{"formula": "La2Sc2Sb2P(100) surface", "sg": "I4/mmm", "case": "4.8 Å thin film", "xc": "DFT (r2SCAN)", "N(E) within ~0.2 eV of E_F [states/eV per atom]": 1.161}
{"formula": "CsRbLa2O4(11-20) surface", "sg": "P-6m2", "case": "7.4 Å thin film", "xc": "HSEsol", "theoretical VBM–CBM gap [eV]": 2.81}
{"formula": "Pb2CdSe3", "sg": "P-3m1", "xc": "r2SCAN+rVV10+SOC", "remark": "doubtful: it includes the strain energy of another functional's geometry", "formation energy per atom [eV/atom]": -0.59}
{"formula": "In2Se", "sg": "P-3m1", "case": "Cd substituting for In, 1 in 18", "xc": "DFT (r2SCAN)", "remark": "doubtful", "N(E) within ~0.4 eV of E_F [states/eV per atom]": 0.261}
{"formula": "PtSSe", "sg": "R-3m", "case": "vanadium atom occupying a Pt lattice site, sublattice concentration 1/8", "xc": "r2SCAN+D3(BJ)", "a [Å]": 3.605, "lattice parameter c [Å]": 32.11, "⟨d_NN⟩ (dopant site, 6-fold coordination) [Å]": 2.472, "change in cell volume per atom [%]": -0.805}
{"formula": "TiSi3TaC5", "sg": "P3m1", "case": "neutral Ti vacancy, 40-atom cell", "xc": "DFT (r2SCAN)", "N(E) within ~0.4 eV of E_F [states/eV per atom]": 0.198}
{"formula": "Hf4InN3", "sg": "P63/mmc", "xc": "SCAN+rVV10", "N(E) within ~0.4 eV of E_F [states/eV per atom]": 0.230}
{"formula": "Ba2Ag3In4Ga", "sg": "C222", "case": "Mg atom occupying an In lattice site (Mg_In) (site 3 of 3), sublattice concentration 1/12", "xc": "DFT (PBEsol)", "substitutional energy [eV]": 0.43}
{"formula": "W5MoN6", "sg": "P3m1", "case": "neutral N vacancy (site 3 of 6), 48-atom cell, from the pure elements", "xc": "r2SCAN+SOC", "remark": "doubtful: it includes the strain energy of another functional's geometry", "energy of formation [eV]": 1.58}
{"formula": "CaSn2Te3(100) surface", "sg": "Immm", "case": "11.2 Å thin film", "xc": "DFT (PBEsol)", "theoretical VBM–CBM gap [eV]": 0.33}
{"formula": "MgZn2Cd2HgTe6", "sg": "Cm", "xc": "GW (G₀W₀@HSE06)", "theoretical VBM–CBM gap [eV]": 1.88}
{"formula": "Sc2SbTe(11-20) surface", "sg": "P63/mmc", "case": "10.2 Å thin film", "xc": "HSE12s", "theoretical VBM–CBM gap [eV]": 0.00}
{"formula": "YSi2", "sg": "P6/mmm", "case": "(10-11) surface, 7.8 Å film", "xc": "MS-PBEl", "remark": "doubtful", "N(E) within ~0.2 eV of E_F [states/eV per atom]": 0.318}
{"formula": "LaTi2FeO6", "sg": "R3", "xc": "DFT (PBEsol)", "N(E) within ~0.4 eV of E_F [states/eV per atom]": 0.536, "spin polarization near E_F [%]": -74.40, "maximum site-projected spin moment [Bohr magnetons]": 3.409}
{"formula": "NaBa3Ta2O9", "sg": "P-3m1", "case": "neutral Ta-site vacancy (V_Ta), 45-site supercell, all Δμ = 0 relative to the elemental phases", "xc": "optB86b-vdW", "remark": "doubtful: it includes the strain energy of another functional's geometry", "energy of formation [eV]": 15.86}
{"formula": "PtAgCuAl9", "sg": "P4mm", "xc": "r2SCAN-L", "N(E) within ~0.4 eV of E_F [states/eV per atom]": 0.301}
{"formula": "YGaAl2", "sg": "P4/mmm", "case": "neutral Ga-site vacancy (V_Ga), 32-site supercell, all Δμ = 0 relative to the elemental phases", "xc": "BEEF-vdW", "remark": "doubtful: it includes the strain energy of another functional's geometry", "energy of formation [eV]": 1.56}
{"formula": "Ca2RhPt3", "sg": "R-3m", "case": "neutral O in an interstitial position (O_i), 24-atom host supercell", "xc": "DFT (PBEsol)", "N(E) within ~0.4 eV of E_F [states/eV per atom]": 0.515}
{"formula": "Mg5VO6", "sg": "C2/m", "xc": "PBEsol+DMFT", "largest paramagnetic-state d-shell local moment at long times [Bohr magnetons]": 2.922, "largest equal-time local magnetic moment of any d shell [Bohr magnetons]": 2.994}
{"formula": "SnZnCrSe4", "sg": "Imma", "case": "Au atom occupying a Sn lattice site (Au_Sn), sublattice concentration 1/4", "xc": "DFT (PBEsol)", "N(E) within ~0.4 eV of E_F [states/eV per atom]": 0.324, "spin polarization near E_F [%]": 3.85, "M_tot per cell [Bohr magnetons]": 10.43, "maximum site-projected spin moment [Bohr magnetons]": 2.696}
{"formula": "CmCl3", "sg": "P63/m", "case": "(10-10) surface, 6.4 Å film", "xc": "BEEF-vdW", "remark": "doubtful: it includes the strain energy of another functional's geometry", "surface energy [J/m²]": 0.13}
{"formula": "LaYAgCu(110) surface", "sg": "F-43m", "case": "10.2 Å thin film", "xc": "MS-PBEl", "N(E) within ~0.2 eV of E_F [states/eV per atom]": 0.937}
{"formula": "YAlNb2O8", "sg": "C2", "xc": "DFT (r2SCAN)", "remark": "doubtful: the cell and its end members may not have kept one structure", "mixing energy relative to YNbO4 and AlNbO4 in the C2/c structure [meV atom⁻¹]": 81.78}
{"formula": "CuBiO3", "case": "(100) thin film, around 10 Å in thickness, indices relative to the ordered structure's axes", "xc": "hybrid DFT (HSE06)", "theoretical VBM–CBM gap [eV]": 0.00}
{"formula": "SnSbTe3", "sg": "P-1", "case": "neutral Te antisite on the Sn site (Te_Sn), 30-atom host supercell", "xc": "rVV10", "N(E) within ~0.4 eV of E_F [states/eV per atom]": 0.437}
{"formula": "zinc-blende AlP", "sg": "F-43m", "case": "Mo substituting for Al, 1 in 27", "xc": "DFT (LDA)", "remark": "doubtful: it includes the strain energy of another functional's geometry", "substitutional energy [eV]": 3.45}
{"formula": "WCr8(110) surface", "sg": "I4/mmm", "case": "18.2 Å thin film", "xc": "DFT (r2SCAN)", "surface energy [J/m²]": 3.61}
{"formula": "A15 Mo3Al", "sg": "Pm-3n", "case": "Mg atom occupying an Al lattice site (Mg_Al), sublattice concentration 1/8", "xc": "hybrid DFT (HSE06)", "N(E) within ~0.4 eV of E_F [states/eV per atom]": 0.340}
{"formula": "Pt2Au19Cu14", "sg": "R-3", "case": "dopants far apart", "xc": "r2SCAN+SOC", "N(E) within ~0.4 eV of E_F [states/eV per atom]": 0.309}
{"formula": "V4Ru4Ir5(100) surface", "sg": "I4/m", "case": "4.8 Å thin film", "xc": "DFT (PBEsol)", "mean NN distance [Å]": 2.440, "slab thickness d between the centres of the outermost atoms [Å]": 4.560, "minimum atomic pair distance r_min [Å]": 2.381}
{"formula": "MnTa2F12", "sg": "P-1", "xc": "SOGGA", "remark": "doubtful: it includes the strain energy of another functional's geometry", "formation energy per atom [eV/atom]": -3.00}
{"formula": "CaAsP2", "sg": "P-1", "case": "neutral P-site vacancy (V_P) (3-fold site), 32-site supercell, all Δμ = 0 relative to the elemental phases", "xc": "DFT (r2SCAN)", "energy of formation [eV]": 1.93}